crystal  space group  system  theory  remark  result  lab value
Mg2ZrCu  I4/mmm  -  GGA-PBEsol  -  cell volume per atom 18.8 Å³/atom  -
MoReIrGe  F-43m  on the lattice of MoMnIrGe  rev-vdW-DF2  -  calculated bandgap energy 0.00 eV  -
Cu2CdSnS2Se2  P1  -  r²SCAN  -  cell volume per atom 22.8 Å³/atom  -
Zr3TiS  Pm-3m  -  MACE-MPA-0 (machine-learned potential)  -  heat of formation -0.32 eV/atom  -
Ni2AgSb  P4/mmm  -  GGA-PBEsol  -  bulk modulus B0 152 GPa  -
LiSb3O4Br2  Amm2  +2% biaxial strain in the (100) plane  r2SCAN+D4+SOC  doubtful: the result may have an error that comes from the set-up or the analysis  electron effective mass 0.64 m_0  -
Te  C2/c  -  rev-vdW-DF2  doubtful: the gap is so narrow that the bands may be inverted  electron effective mass 0.34 m_0  Te (P3121): electron mass = 0.08 m_e
TiSnVS6  P-31c  -  PBEsol+DMFT  -  max. long-lived d moment (PM state) 0.851 μ_B; maximum instantaneous local moment of a d shell 1.907 μ_B; quasiparticle mass enhancement 1.697  -